First-principles data

crystal & system & functional & result \\
\hline
gaseous RhHCl2 & name: dichlorohydridorhodium & ωB97M-V//ωB97X-D3(BJ) & Rh 4d share of the extra electron's orbital in the relaxed anion 77 %; Cl 3p share of the extra electron's orbital in the relaxed anion 13 %; Rh 5s share of the extra electron's orbital in the relaxed anion 8 %; root-mean-square radius of the extra electron's orbital in the relaxed anion 1.4 Å \\
gaseous RhCl2(NH2) & name: amidodichlororhodium & ωB97M-V//ωB97X-D3(BJ) & Rh 4d share of the extra electron's orbital in the relaxed anion 78 %; Cl 3p share of the extra electron's orbital in the relaxed anion 21 %; root-mean-square radius of the extra electron's orbital in the relaxed anion 1.5 Å \\